formula & case & method & remark & log10 of the W(110)/SiO$_2$ uptake rate ratio at 150 °C & log10 of the W(110)/SiO$_2$ uptake rate ratio at 250 °C & log10 of the W(110)/SiO$_2$ uptake rate ratio at 350 °C \\
\hline
clean W(110) surface versus an a-SiO$_2$ surface with 4.1 OH groups per nm² & initial uptake of (cyclopentadienyl)tris(dimethylamido)hafnium after the inhibitor 1,3-dimethylimidazol-2-ylidene (100 Pa; a full layer wherever it stays), precursor pressure at the surface 10 Pa & transition-state theory on r2SCAN+rVV10 (no better than guessing on published processes) & this method missed its lab check on sticking probabilities; first steps on ideal surfaces, not a film's selectivity; one patch of a glass that a learned potential made; the slab has a lower form; this approach missed its lab check on selectivity; uptake on SiO2 may be too high; uptake on W(110) is rough & -22.4 & -20.3 & -18.7 \\